When the first transition state for Ga–P bond cleavage in Ga(OH)2(H2O)-PH2 (GaP cluster model) by H3PO4 in water (no further explicit waters, etchant at 1 mol/L, a path on which the metal first binds the new group; at this point: Ga-O forms and H transfer) is calculated with ωB97M-V/SMD//B3LYP-D4, the Wiberg bond index (WBI) for the Ga-P bond to the departing group is 0.96, the intrinsic atomic orbital partial charge on the central gallium atom is 1.06 e, the q_IAO(leaving P) is -0.20 e and the WBI(Ga–O, forming) is 0.31.